{"compound": "YZrRh2", "space_group": "Fm-3m, no. 225", "method": "DFT-r2SCAN", "formation energy from the elements [eV atom⁻¹]": -0.8}
{"compound": "(001) Ba2Th2ScSb3S2 surface", "space_group": "I4/mmm, no. 139", "method": "r2SCAN+rVV10", "work function φ [eV]": 1.6}
{"compound": "(010) Sr2Ni2GeP surface", "space_group": "Aem2, no. 39", "system": "spin-paired calculation", "method": "DFT-r2SCAN", "work function φ [eV]": 1.4}
{"compound": "(110) CaAl2ON2 surface", "space_group": "Cmc2_1, no. 36", "method": "DFT-r2SCAN", "surface formation energy [J/m2]": 1.5}